Si28B6P4O75 glass (a borophosphosilicate with Si, B and P in the atomic proportions 14:3:2), reaction P-O + HCl → P-Cl + H-O of one molecule with one P-O bond, at one 1.56 Å bond picked as typical, with the attacked P bonded to 4 O, and the leaving O to 1 P and 1 Si at an angle of 147° to the bond, with the molecule beside it, before it reacts by r²SCAN+rVV10 (remark: the glass is a bond-switching model) -> Bader charge on the attacked P atom 3.79 e, AIM charge on the departing oxygen atom -1.63 e, q_Bader(Cl of the molecule) -0.46 e, AIM charge on the hydrogen atom being transferred 0.43 e
H interstitial in amorphous In-W-O (In:W = 14:1), mean over samples by r²SCAN (remark: a learned potential made the glass; not checked against measurements; the RPA puts such levels lower in energy; single trapped electrons weren't searched, and may be lower in hybrids) -> E_CBM − ε(+1/-1) for the lowest-energy site at each q (hydride only at q = -1) -1.31 eV